compound & symmetry & functional & remark & result \\
\hline
ordered Cd$_{0.2}$Hg$_{0.8}$Se & I$\bar{4}$ & PET-OMAD-S (machine-learned potential) & - & lowest zone-center optical phonon frequency (negative if imaginary) 20.58 cm⁻¹ \\
CoMo$_{2}$Pt$_{5}$ & Amm2 & SevenNet-0 (machine-learned potential) & - & v$_{t}$ (polycrystal) 1.806 km s⁻¹; Debye temperature derived from elastic moduli 246.0 K \\
Rb2BaSrI6 & R3 & GGA-PBEsol & - & E$_{form}$ -1.82 eV/atom \\
BrClF$_{4}$HfK$_{2}$ & Cm & r²SCAN & doubtful & harmonic mean of the directional hole effective masses 5.142 mₑ \\